Computed values

Crystal & Space group & Method & Density of states N(E) averaged over approximately EF ± 0.2 eV [states/eV per atom] \\
\hline
Al3Ta2 & No. 139 & r2SCAN meta-GGA & 0.745 \\